DFT results

Compound	Space group	Method	Net magnetic moment [μB per atom]
Ga3Al4SbAs6	R3	HSE	0.0
CrLi2O4	R-3	r2SCAN+U	0.0
Ge2Mn4Na	P4/nmm	r²SCAN	0.0
C6KSb3	P-3m1	r²SCAN	0.0
AuCs2GaIn3Tl2	Imm2	r2SCAN+rVV10	0.0
CsK2Ba6Pt5Zn4GaC12	P-6m2	r2SCAN+rVV10	0.0
H2MgRa2S2	P-4m2	HSE	0.0
AlCrO8Ta2	Cmm2	PBE0	0.0
Al3LuTe6	P-31c	r2SCAN+rVV10	0.0
Ge20Sn3	Pm-3n	r2SCAN+rVV10	0.0
B18Na3Ti8	R-3m	r2SCAN+rVV10	0.0
Ba3Si2Te6	R-3c	HSE	0.0
LaN4Pa3	Cmmm	r²SCAN	0.0
CsCuZnTe2	I-4m2	r²SCAN	0.0
Ac2AsSb	R-3m	r2SCAN+rVV10	0.0
ZrPdAgAu	Pmn21	r²SCAN	0.0
Li2CaMgAl2N4	P-1	r²SCAN	0.0
CuGaS3SeSn	P1	HSEsol	0.0
BeCd2Te4Zn	I-4	GGA-PBEsol	0.0
ZnBeS2	I-42d	r²SCAN	0.0
Ge2Na3ScSe6	C2	r2SCAN+rVV10	0.0
CoGaLa2O6	R-3	r2SCAN+U	0.0
CaO9Si4	P321	r²SCAN	0.0
SrMg2As2	P-3m1	r2SCAN+rVV10	0.0